DFT results

Task: estimate the r2SCAN-L result for PtAg3 (space group Pm-3m, No. 221) (+1.2% shear strain between [001] and [110]).
Answer: calculated bandgap 0.0 eV